Calculated properties

When atomic C adsorbed on Al/Sc-terminated Al3Sc(111) is calculated with RPBE//rev-vdW-DF2 (remark: the same calculation in rev-vdW-DF2 missed its lab check; an adsorbed atom has sunk below the surface), the formation energy (reference species: CH4(g), H2(g)) is 1.84 eV.